compound & symmetry & system & method & remark & result \\
\hline
trigonal Cd$_{3}$Zn$_{3}$SSe$_{5}$ & P3m1 & In$_{Cd}$ (site 3 of 3), 1/9 substitution & DFT-r2SCAN & - & substitution energy 1.13 eV \\
tetragonal Nb$_{2}$PdSi$_{2}$ (101) surface & P4/mbm & 12.7-Å-thick slab & DFT-HSE06 & - & vacuum work function 3.88 eV \\
tetragonal Ru$_{2}$CuO$_{6}$ (100) surface & P4$_{2}$/mnm & 6.7-Å-thick slab & vdW-DF & doubtful & vacuum work function 6.15 eV \\
orthorhombic RuIr$_{5}$ & Cmmm & neutral Va$_{Ir}$ (site 1 of 3), 36-atom supercell, Ru-rich conditions & MS-PBEl & doubtful: it includes the strain energy of another functional's geometry & formation energy E$_{f}$ 2.95 eV \\